First-principles data

Within r2SCAN meta-GGA, an N vacancy with added F near the interface of Al2SiO5 on GaN(0001) (0.8 Å into the GaN from interface 2, the N face, (000-1), of GaN against Al2SiO5) (remark: one site in one model; includes a wider rearrangement of the stack; its depth differs with its charge; not checked against measurements) is found to have a binding energy (positive if bound) relative to interstitial F 5.1 Å into the GaN (Fermi level at the CBM of GaN) of 2.83 eV.

Within r2SCAN meta-GGA, a near-interface V_N–F defect in the Al2O3/GaN(0001) stack (4.1 Å from the Al2O3/Ga-face GaN(0001) interface (interface 1), on the GaN side) (remark: one site in one model; not checked against measurements) is found to have a binding energy (positive if bound) relative to interstitial F 5.1 Å into the GaN (Fermi level at the VBM of GaN) of 6.44 eV, a binding energy (positive if bound) relative to interstitial F 5.1 Å into the GaN (Fermi level at mid-gap of GaN) of 4.43 eV and a binding energy (positive if bound) relative to interstitial F 5.1 Å into the GaN (Fermi level at the CBM of GaN) of 2.72 eV.